{"compound": "BaCaFe", "space_group": "P2_1/m", "method": "PBEsol+SOC", "calculated band gap [eV]": 0.00}